Task: estimate the r²SCAN result for Ag2HgSiSe4 (I-4).
Answer: crystal density 6.09 g/cc, signed distance to the hull of all other phases (positive above) 6 meV atom⁻¹ and cohesive energy 2.95 eV per atom

Task: estimate the r²SCAN result for Co$_{2}$Er$_{2}$Fe (Cmce, #64).
Answer: average volume per atom 17 Å³/atom

Q: What does the study of adsorption in the RPA (on RPBE's orbitals and structures) give for IrSiSr$_{2}$ (0001) (R3m, #160)?
A: The E$_{top}$ − E$_{other}$ for CO (RPA, most favorable other site) is 0.41 eV.

Q: What does HSE give for PbFCl-type calcium fluorobromide?
A: The calculated band-gap energy is 6.6 eV.